Calculated properties

LaYV2O8 in I-4m2 by DFT (PBEsol) => volume 14.0 Å³/atom